At the GLLB-SC level, SnGeSeTe in Pm (+5.4% shear strain between [100] and [010]) shows an effective mass of electrons of 0.26 m₀. According to r2SCAN, Ge2Si3 in Imm2 (+0.5% uniaxial strain along [001]) has an effective mass of electrons of 0.27 m₀. According to PBEsol, Be<sub>3</sub>Zn<sub>3</sub>S<sub>4</sub>Se<sub>2</sub> in Cm (-0.5% uniaxial strain along [001]) has an effective mass of electrons of 0.21 m₀. According to PBE, a 2D sheet of GeSb<sub>2</sub>Te<sub>4</sub> (GST124) has an effective mass of electrons of 0.09 m₀.